Calculated properties

MgAsSe3 [R-3] by r²SCAN+rVV10 => energy of formation -0.61 eV/atom
KHC4O4F2 [Pbcm] by r²SCAN + SOC => valence spin splitting 0.00 meV, valence spin splitting coefficient α 0.00 eV Å, conduction spin splitting 0.00 meV, conduction spin splitting coefficient α 0.00 eV Å
Cs2CaIBr3 [Immm] by r²SCAN+rVV10 shifted to the HSE06 gap => refractive index at long wavelengths 1.70, electronic permittivity 2.89, refractive index at 589 nm 1.73, birefringence at long wavelengths 0.013, birefringence at 589 nm 0.016, Abbe number 32
Fe-Ni-Pt compound Fe2NiPt3 [Cmmm] by r2SCAN => mean Bader basin volume (Fe) 9.8 Å³, mean Bader basin volume (Ni) 10.4 Å³, mean Bader basin volume (Pt) 17.4 Å³
Rb2Mg(SeO3)2 [R-3m] by r²SCAN + SOC => valence spin splitting 0.00 meV, valence spin splitting coefficient α 0.00 eV Å, conduction spin splitting 0.00 meV, conduction spin splitting coefficient α 0.00 eV Å
Ca2LaMg5 [I4/mmm] by r2SCAN => quadrupole coupling size (La) 4.55 MHz, highest NQR line (La) 0.974 MHz
AgNiP4O12 [C2/c] by r²SCAN+U => mean Bader charge (Ag) 1.23 e, mean Bader charge (Ni) 1.48 e, mean Bader charge (P) 3.88 e, mean Bader charge (O) -1.52 e
LaAuAsF [P4/nmm] by r2SCAN => absorption of a small sphere in water (400 to 700 nm) 8.1 μm²/μm³, absorption of a small sphere in water (700 to 1350 nm) 0.95 μm²/μm³
cerium uranium oxide Ce2UO6 [P-3m1] by HSE06 => calculated band gap 0.24 eV
titanium platinum antimonide Ti6PtSb [Pm-3] by r2SCAN => bulk modulus 142 GPa
V-Cr-Rh-Ir compound VCrRhIr [Pmmm] by r2SCAN => colour CIELAB (L*) 85, colour CIELAB (a*) 0.00, colour CIELAB (b*) 1, colour CIELAB (C*) 1
lithium barium plutonium sulfide LiBaPuS3 [Cmcm] by r2SCAN => field gradient Vzz (Li) -0.052 ×10²¹ V/m², field gradient's asymmetry (Li) 0.05, quadrupole coupling size (Li) 0.050 MHz, highest NQR line (Li) 0.025 MHz, field gradient Vzz (Ba) 1.75 ×10²¹ V/m², field gradient's asymmetry (Ba) 0.46
Cs4Mo5O15(P2O7) [C222_1] by HSE06 => calculated least direct gap 4.80 eV, calculated band gap with spin-orbit coupling 4.79 eV
bismuth rhodium sulfide BiRhS [P2_13] by r2SCAN => elastic constant (C11) 232 GPa, elastic constant (C12) 63.0 GPa, elastic constant (C44) 57.8 GPa
Cs3Cd2Cl4F3 [Imm2] by r²SCAN+rVV10 => electrons per atom (filled shells, F 2p) 5.8, band centre from the valence band top (filled shells, F 2p) -1.68 eV
GdCdTiSbO7 [Imma] by r2SCAN => energy of formation -2.60 eV/atom